Simulation summary

HSE06 on r2SCAN geometries run on a-GaZnO (Ga:Zn = 1:5), Zn atom (bonded to 4 O; 3.65 Å from the defect) at an O vacancy holding one H (charge -1; as H on metal; the missing O was bonded to 4 Zn; nearest metals Zn at 1.6 Å, Zn at 1.8 Å, Zn at 2.1 Å, Zn at 2.3 Å and Zn at 3.1 Å) (remark: such values missed their lab check; a learned potential made the glass; it may ionize in a larger cell; metals trap two of the electrons, and in HSE06 such forms are almost never as stable as charge +1) finished: quadrupole coupling C_Q of ⁶⁷Zn = 13.9 MHz
DFT-r2SCAN run on a-InZnO (In:Zn = 1:3), Zn atom (bonded to 4 O; 3.15 Å from the defect) at an O vacancy holding two H (charge 0; as two H on metals; the missing O was bonded to 4 Zn; nearest metals Zn at 1.7 Å, Zn at 2.0 Å, Zn at 2.5 Å, Zn at 3.1 Å and Zn at 3.4 Å) (remark: such values missed their lab check; a learned potential made the glass; includes a lasting rearrangement of the glass) finished: quadrupole coupling C_Q of ⁶⁷Zn = -10.9 MHz, field-gradient asymmetry η = 0.78
r2SCAN with semicore states run on a-GaZnO (Ga:Zn = 1:2), Zn atom (bonded to 3 O at 1.85 to 2.00 Å), no defects, quench #4 (remark: such values missed their lab check; a learned potential made the glass) finished: quadrupole coupling C_Q of ⁶⁷Zn = 53.4 MHz
LAK on r2SCAN geometries run on amorphous In-Zn oxide (In:Zn = 1:5), Zn atom (bonded to 3 O; 3.77 Å from the defect) at an O vacancy holding one H (charge +1; as H on metal; the missing O was bonded to 4 Zn; nearest metals Zn at 1.9 Å, Zn at 2.0 Å, Zn at 2.1 Å, Zn at 2.1 Å and Zn at 3.5 Å) (remark: such values missed their lab check; a learned potential made the glass) finished: quadrupole coupling C_Q of ⁶⁷Zn = 52.0 MHz